Within PET-OMat-S (machine-learned potential), a neutral interstitial C atom in NiCo$_{8}$ in I4/mmm, #139 (27-atom supercell, Ni-rich conditions) is found to have an E$_{form}$ of 0.6 eV.
A (100)-oriented film of Pd$_{7}$ScGe$_{2}$ (ca. 8 Å thick, in the ordered crystal's own setting, outermost Pd sites occupied by Cu) was studied in r²SCAN (remark: doubtful: the cells may differ in a second way, such as a distortion that only some of them made, so their differences needn't come from the stated change), where its WF equals 4.4 eV.
Within HSE, a (100)-oriented film of ZrPdAs$_{2}$ (ca. 8 Å thick, in the ordered crystal's own setting, outermost Pd sites occupied by Pt) is found to have a WF of 4.7 eV.
A (0001) slab of Mo$_{3}$Nb in R-3m, #166 (4.6 Å thick) was studied in r²SCAN, where its WF equals 3.6 eV.
A neutral O interstitial in Ir4Rh5 in I4/mmm (27-atom cell) was studied in r²SCAN, where its greatest distance moved by any host atom equals 0.152 angstrom.
A neutral F vacancy (next to 2 Cd) in CsK2CdF5 in Immm (36-atom cell, from the pure elements) was studied in r2SCAN+rVV10 (remark: doubtful: it includes the strain energy of another functional's geometry), where its E$_{form}$ equals 5.6 eV.
Within r²SCAN, Ba2LaTaO6 in R-3 is found to have a calculated largest eigenvalue gap in the neighborhood of the Fermi level of 4.211 eV and a calculated E$_{gap}$ (HOMO-LUMO) of 4.211 eV.
K$_{2}$O in P4$_{2}$/mnm, #136 was studied in HSE, where its calculated energy gap equals 1.8 eV.
Within GGA-PBEsol, a Ga substitutional on Zn in wurtzite-stannite ZnCu$_{2}$SiSe$_{4}$ (1 of 4 replaced) is found to have a substitutional energy of 1.1 eV.
Within r²SCAN, a Ga substitutional on Mg in TlMgKSiTe$_{4}$ in I222, #23 (1 of 4 replaced) is found to have an a-axis length of 7.059 angstrom, a unit-cell parameter b of 8.542 angstrom, a c lattice constant of 8.633 angstrom, an average bond length at the dopant site (4 nearest neighbors) of 2.790 angstrom and a relative change in mean atomic volume of -0.557 %.
Within optPBE-vdW, a (010) slab of Al$_{2}$Ga$_{2}$InSb$_{5}$ in Cm, #8 (6.6 Å thick) (remark: doubtful: it includes the strain energy of another functional's geometry) is found to have a surface formation energy of 0.6 J/m^2.
A Sc substitutional on Ga in β-GaS in P6$_{3}$/mmc, #194 (1 of 16 replaced) was studied in rVV10, where its calculated largest eigenvalue gap in the neighborhood of the Fermi level equals 1.062 eV and its calculated E$_{gap}$ (HOMO-LUMO) equals 1.062 eV. When undoped GaS (P63/mmc) is measured, the band gap is 2.5 eV.
Within BEEF-vdW, In6BiSb2Se3 in C2/m is found to have a calculated energy gap of 0.0 eV.
A (11-20) slab of Nb$_{2}$Zr$_{2}$CN$_{3}$ in R3m, #160 (7.9 Å thick) was studied in HSE, where its average DOS within approximately ±0.2 eV of the Fermi level equals 0.273 states/eV per atom.
Within DD-RSH-CAM, Ga$_{2}$Se$_{5}$ in I4/m, #87 is found to have a calculated largest eigenvalue gap in the neighborhood of the Fermi level of 2.462 eV and a calculated E$_{gap}$ (HOMO-LUMO) of 2.462 eV.
Within HSE, a neutral O vacancy (site 3 of 4) in CdZn3O4 in P21 (32-atom cell, from the pure elements) (remark: doubtful: it includes the strain energy of another functional's geometry) is found to have an E$_{form}$ of 2.8 eV.